Simulation summary

With DFT-LDA, we obtain for CoSi (F-43m, no. 216) (remark: doubtful: it includes the strain energy of another functional's geometry) an E − E(P213) of 1114 meV per atom.

With GGA-PBEsol, we obtain for YGa2 (P6/mmm, no. 191) (remark: doubtful) an average Fermi velocity of 6.424 10⁵ m/s.

With GGA-PBEsol, we obtain for SrAg2Si2 (I4/mmm, no. 139) (+1% biaxial strain in the (001) plane) a density of states within about 0.2 eV of the Fermi energy of 0.303 states/eV per atom, an E_strained − E_unstrained of 1.358 meV per atom and a ⟨σ∥⟩ (tension positive) of 1.156 GPa.

Calculations on LaBi3O8 (Cm, no. 8) (+1.5% biaxial strain in the (100) plane) with vdW-DF2 yield a conduction-band effective mass of 1.97 m_0.

Calculations on Ni2Cu2N (P4/mmm) (+0.8% uniaxial strain along [110]) with GGA-PBE yield a max. atomic spin moment ms of 0.266 μ_B.

Calculations on LiCuBi2S6 (R3, no. 146) (+1.2% biaxial strain in the (0001) plane) with GGA-PBEsol yield a perpendicular strain ε⊥ along the (0001) normal of -1.444 %.

Calculations on CsCl-type CsAu (Pm-3m) with GGA-PBE yield a harmonic average of the effective mass of holes over crystal directions of 0.231 m_0.

With MACE-MPA-0 (machine-learned potential), we obtain for Hf5CN4 (I4/m, no. 87) (remark: without LO-TO splitting) a highest Γ-point phonon frequency of 545 cm-1.

With MACE-MPA-0 (machine-learned potential), we obtain for PdNi (R-3m) (+1% biaxial strain in the (0001) plane) an E_strained − E_unstrained of 2.619 meV per atom and a ⟨σ∥⟩ (tension positive) of 3.040 GPa.

Calculations on SbPbAsO6 (P312) with MACE-MPA-0 (machine-learned potential) yield a heat of formation of -1.5 eV per atom.

With PET-OMAD-S (machine-learned potential), we obtain for TaNbC2 (P-6m2, no. 187) (at 10 GPa) (remark: without LO-TO splitting) a highest Γ-point phonon frequency of 687 cm-1.

With GGA-PBEsol, we obtain for Hf3GeO8 (P-4m2, no. 115) (at 12 GPa) a calculated direct band gap of 1.177 eV.

Calculations on WS3 (P4/ncc) with revTPSS (remark: doubtful: it includes the strain energy of another functional's geometry) yield a heat of formation of -0.2 eV per atom.

With SCAN, we obtain for Mo3CrCN3 (Pm) (at 6 GPa) a density of states within about 0.2 eV of the Fermi energy of 0.511 states/eV per atom.

Calculations on RuPdTi2Ge4 (Pm, no. 6) with GGA-PBEsol yield a calculated density of 7.809 g/cm³, an average nearest-neighbor distance of 2.541 Å, a lattice constant a of 5.964 Å, a b-axis lattice constant of 3.194 Å, a c of 6.630 Å and a β (conventional cell) of 91.02 degrees.

Calculations on SiGe2N4 (P2_1/m, no. 11) (+1.5% biaxial strain in the (001) plane) with r2SCAN meta-GGA yield a calculated energy gap of 3.2 eV.

Calculations on PtAgCu2 (R3m, no. 160) with SevenNet-l3i5 (machine-learned potential) yield a Voigt–Reuss–Hill shear modulus of 47.15 GPa, an aggregate Young's modulus Y (VRH) of 129.9 GPa, an elastic constant C11 of 292.0 GPa, an elastic constant C12 of 169.2 GPa, an elastic constant C13 of 110.0 GPa and an elastic constant C33 of 248.7 GPa.

Calculations on LaCeBr6 (P-6, no. 174) (+1.5% uniaxial strain along [0001]) with GGA-PBE yield a lattice constant a of 8.122 Å, a c of 4.477 Å, a calculated density of 4.925 g/cm³, an average nearest-neighbor distance of 3.089 Å, a smallest first-neighbour distance of lanthanum of 3.098 Å and a distance from lanthanum to the furthest atom in its first coordination sphere of 3.226 Å.

With PET-MAD-S 1.6+D3(BJ) (machine-learned potential), we obtain for Sc2GaIn3N6 (Cm, no. 8) a bulk modulus B of 205 GPa.

Calculations on Hf2SnO6 (P-3m1, no. 164) (at 10 GPa) with PW91 yield a harmonic average of the effective mass of holes over crystal directions of 0.980 m_0.

Calculations on In3Ga5N8 (P3m1, no. 156) with PET-OMAD-S+D3(BJ) (machine-learned potential) yield an elastic constant C44 of 57.10 GPa, a Hill-averaged Poisson ratio of 0.307, a Vickers hardness predicted by an empirical model of 10.87 GPa, a polycrystalline longitudinal elastic wave velocity vl of 6.256 km s⁻¹, a shear sound speed (polycrystalline) of 3.302 km s⁻¹ and a θD^el of 471.6 K.

With rev-vdW-DF2, we obtain for In3Ga2P4As (R3m, no. 160) (+1.5% uniaxial strain along [0001], other dimensions held) (remark: doubtful: the gap is so narrow that the bands may be crossed or inverted) a calculated direct band gap of 0.051 eV.

Calculations on Ta3Nb4N7 (I4/mmm, no. 139) (-3% biaxial strain in the (001) plane) with GGA-PBE yield a perpendicular strain ε⊥ along the (001) normal of 2.974 %.

Calculations on ZrCuGa2 (P4/nmm, no. 129) with PET-MAD-S 1.6 (machine-learned potential) yield an elastic constant C44 of 49.27 GPa.